First-principles data

CsTlHgTe₂ (space group P2/c, #13)
functional: r2SCAN+rVV10
principal EFG component Vzz at the Te site: 46.4 ×10²¹ V/m²
tellurium electric field gradient (EFG) asymmetry parameter: 0.34

Sc₆AgGa₂ (space group P4₂/mnm, #136)
functional: r2SCAN
maximum integrated spin magnetization within an atomic sphere: 0.24 Bohr magnetons
E(best non-AM order) − E(best AM order): -5.1 meV per magnetic atom

ordered LaGa₃.₅Al₀.₅ (space group P4̄m2, #115)
functional: r2SCAN
second-order elastic constant C11: 82.9 GPa
second-order elastic constant C12: 62.1 GPa
second-order elastic constant C13: 68.7 GPa
second-order elastic constant C33: 103 GPa
second-order elastic constant C44: 47.6 GPa
second-order elastic constant C66: 39.2 GPa

Cs₂TlVSe₄ (space group I4̄2m, #121)
functional: r2SCAN+rVV10 shifted to the HSE06 gap
refractive index n (λ → ∞): 2.44
ion-clamped dielectric constant: 5.95
n at 589 nm: 2.86
double refraction at long wavelengths: 0.469
optical anisotropy Δn (589 nm): 0.942
energy at which direct absorption first reaches 1 per micrometre: 2.45 eV

C₁₄H₁₂N₂O₃ (space group Cc, #9)
functional: r2SCAN+rVV10
electron effective mass m*: 2.90 m_e

Rb2Ga2As2O (space group C2/m)
functional: HSE06
theoretical min. direct gap: 1.85 eV
bandgap calculated with spin–orbit coupling (SOC): 1.65 eV

LiMg₂HgF₈ (space group Cmmm, #65)
functional: HSE06
theoretical min. direct gap: 1.74 eV
bandgap calculated with spin–orbit coupling (SOC): 1.72 eV

NiSc2TiO6 (space group R3)
functional: r2SCAN+U
oxygen 2p occupation number per atom: 5.0
barycentre of the filled part of the O 2p band referenced to the valence band edge Ev: -2.30 eV